SrSnF₆ (space group Fm3̄m), (001) face, 13.1 Å slab
functional: LDA
E_vac − E_VBM: 9.24 eV

ZrAuCu (space group P6̄m2), (112̄0) face, 6.7 Å slab
functional: HISS
remark: doubtful: it includes the strain energy of another functional's geometry
specific surface energy: 1.96 J m-2

double perovskite Ba₂NiOsO₆, Rb_Ba defect, substituted fraction x = 1/8
functional: HSE06
total magnetization of the cell: 15 μ_B
largest on-site spin moment: 1.768 μ_B

ordered ZrRhSb₀.₂₅As₀.₇₅ (space group P4̄3m)
functional: r2SCAN
E_f: -1.14 eV per atom